First-principles data

crystal; case; functional; remark; equilibrium charge state for EF = E_VBM of 4H-SiC [e]; stable defect charge in the n-type limit (EF = E_CBM) of 4H-SiC [e]
interstitial H near the interface between nitrided SiO2 and the polar faces of 4H-SiC; 1.2 Å into the amorphous SiO2 from interface 2, the C face, (000-1), of 4H-SiC against nitrided SiO2, bonded to 1 N at charge +1, bonded to 1 O at charge -1; hybrid DFT (HSE06); "one site in one model; shallow levels aren't counted; the H stays a proton, with its electrons on the stack's own atoms; its depth differs with its charge"; 1; -1